First-principles data

Compound	Symmetry	System	Theory	Remark	Result
TiRu2NiAl2	P4mm	Hf_Ti center, 1 in 4	rev-vdW-DF2	-	density of states N(E) averaged over approximately EF ± 0.4 eV 0.428 states/eV per atom
Nb3B2	P4/mbm	S_B center, 1 in 12	r2SCAN+D3(BJ)	-	density of states N(E) averaged over approximately EF ± 0.4 eV 0.283 states/eV per atom
Y4Ir3Au	P4/mmm	-	r²SCAN	-	density of states N(E) averaged over approximately EF ± 0.4 eV 0.434 states/eV per atom
RhP3 (rhodium triphosphide)	Im-3	-	LDA	-	density of states N(E) averaged over approximately EF ± 0.4 eV 0.137 states/eV per atom
LaScNi4	F-43m	-	HSE06	-	density of states N(E) averaged over approximately EF ± 0.4 eV 0.373 states/eV per atom
In3Se2	Fdd2	-	r²SCAN	-	density of states N(E) averaged over approximately EF ± 0.4 eV 0.213 states/eV per atom
NbIrNiZn	I-4m2	Cu substituting for Ni, 1 in 8	r2SCAN-L	doubtful: the average over energy may be far from the value at the Fermi level itself, and can even change the other way	density of states N(E) averaged over approximately EF ± 0.4 eV 0.590 states/eV per atom
WVS3Se	P3m1	Se_i^{0} center, 36-atom cell	GAM	-	density of states N(E) averaged over approximately EF ± 0.4 eV 0.298 states/eV per atom; near-EF spin polarization -29.25 %; net magnetic moment of the simulation cell (spin only) 5.117 μB; max. atomic spin moment ms 0.873 μB
ScTiCu4GaAl	P4/mmm	Ni_Cu center, 1 in 16	PBEsol	-	density of states N(E) averaged over approximately EF ± 0.4 eV 0.341 states/eV per atom
Ba2Ag4Sn3Bi	P-4m2	Ba_Ag^{0} center (site 2 of 3), 30-atom cell	HSE06	-	density of states N(E) averaged over approximately EF ± 0.4 eV 0.395 states/eV per atom
Pd2Si	P-62m	Re substituting for Si (site 2 of 2), 11.1% Re	PBEsol	-	density of states N(E) averaged over approximately EF ± 0.4 eV 0.328 states/eV per atom
IrRh2Al4	Cmmm	-	r²SCAN	-	density of states N(E) averaged over approximately EF ± 0.4 eV 0.347 states/eV per atom; Hill shear modulus 89.72 GPa; E_VRH 231.6 GPa; Hill-averaged Poisson ratio 0.290; longitudinal sound velocity vl (polycrystalline) 6.103 km s⁻¹; transverse wave speed cT in a polycrystalline solid 3.317 km s⁻¹